Calculated properties

When AlSn3Cu2 (Fmm2) (-3.6% uniaxial strain along [010]) is calculated with r²SCAN, the calculated Eg is 0.00 eV.